First-principles data

Compound; Space group; Functional; Result
Ca3P2F; C2/c; DFT (r2SCAN); "stiffness matrix element C11 80.9 GPa; stiffness matrix element C12 33.1 GPa; stiffness matrix element C13 23.4 GPa; stiffness matrix element C22 68.7 GPa; stiffness matrix element C23 22.8 GPa; stiffness matrix element C33 106 GPa"
YScGa3; Cmcm; DFT (r2SCAN); "stiffness matrix element C44 64.6 GPa; stiffness matrix element C55 66.3 GPa; stiffness matrix element C66 47.5 GPa"
La6In2NF; Fm-3m; r²SCAN+rVV10; "stiffness matrix element C11 124 GPa; stiffness matrix element C12 33.1 GPa; stiffness matrix element C44 32.2 GPa"
Ba4SrSn5O15; R-3m; DFT (r2SCAN); "stiffness matrix element C11 297 GPa; stiffness matrix element C12 91.7 GPa; stiffness matrix element C13 92.0 GPa; stiffness matrix element C33 296 GPa; stiffness matrix element C44 102 GPa; stiffness matrix element C14 -0.9 GPa"
Mg2ZrRh4Sn; P4/mmm; DFT (r2SCAN); "stiffness matrix element C11 261 GPa; stiffness matrix element C12 93.1 GPa; stiffness matrix element C13 140 GPa; stiffness matrix element C33 206 GPa; stiffness matrix element C44 85.0 GPa; stiffness matrix element C66 76.7 GPa"
Sr2Co3RuGe4; P-4m2; DFT (r2SCAN); "stiffness matrix element C11 171 GPa; stiffness matrix element C12 38.0 GPa; stiffness matrix element C13 47.8 GPa; stiffness matrix element C33 94.6 GPa; stiffness matrix element C44 61.5 GPa; stiffness matrix element C66 64.1 GPa"
Ca4PI5; C2/m; r²SCAN+rVV10; "stiffness matrix element C11 53.7 GPa; stiffness matrix element C12 9.1 GPa; stiffness matrix element C13 8.5 GPa; stiffness matrix element C22 52.5 GPa; stiffness matrix element C23 15.7 GPa; stiffness matrix element C33 42.3 GPa"
ZrMoN2; Pnma; DFT (r2SCAN); "stiffness matrix element C11 515 GPa; stiffness matrix element C12 112 GPa; stiffness matrix element C13 223 GPa; stiffness matrix element C22 518 GPa; stiffness matrix element C23 216 GPa; stiffness matrix element C33 499 GPa"